Calculated properties

## Sr2ScIr4Ge3 (P-4m2)
r2SCAN results
orbital-resolved DOS at EF for Sr 4d (eV⁻¹ per Sr atom): 0.40
orbital-resolved DOS at EF for Sc 3d (eV⁻¹ per Sc atom): 0.46
orbital-resolved DOS at EF for Ir 5d (eV⁻¹ per Ir atom): 0.33
orbital-resolved DOS at EF for Ge 4s (eV⁻¹ per Ge atom): 0.049
orbital-resolved DOS at EF for Ge 4p (eV⁻¹ per Ge atom): 0.27